Calculated properties

Task: estimate the r2SCAN meta-GGA result for a normal Ga-O bond in the near-interface region of Al2SiO5 on GaN(0001) (0.1 Å into the amorphous Al2SiO5 from interface 1, the Ga face, (0001), of GaN against Al2SiO5, total charge 0, reaction: Ga-O + H2 → Ga-H + H-O) (remark: one path at one site in one model; the products have a lower arrangement; not checked against measurements).
Answer: energy of the final state relative to the neutral site alone and H2 in the gas 1.85 eV